- LaCuO2 (No. 194), (0001)-plane biaxial strain: +0.5%: PET-MAD-S 1.6 (machine-learned potential) isotropic average of the lattice thermal conductivity tensor at room temperature 12.07 W/(m K), phonon thermal conductivity perpendicular to the c-axis at room temperature 10.72 W/(m K), c-axis lattice thermal conductivity at room temperature 14.79 W/(m K), isotopically pure lattice thermal conductivity κ_pure at room temperature, averaged over x, y and z 12.12 W/(m K)